Calculated properties

According to HSE06, Ruddlesden–Popper Sr₃V₂O₇ has a max. atomic moment of 0.76 μ_B, a magnetization of 0.00 T and an E(lowest non-FM order) − E(FM) of -6 meV per magnetic atom.